amorphous HfO$_2$ with 6.7 F atoms/nm², surface Hf atom (bonded to 5 O and F, and to N of the adsorbate; 3.4 Å below the adsorbate-free surface's top heavy atom) beside intact adsorbed NF3, surface coverage 0.84 nm⁻² by r²SCAN ΔSCF on r²SCAN+rVV10 geometries (remark: its lab check passed, but had no case like this; one small patch, and a learned potential made the glass; the surface is metastable, as it has a lower form; its calibration, in a metal, may not carry over; at best metastable, as a reacted form is lower; less sure for a transition metal in a compound) → core-level Hf 4f7/2 binding energy (from the vacuum level of the adsorbate-free surface, calibrated to one measured line) 22.57 eV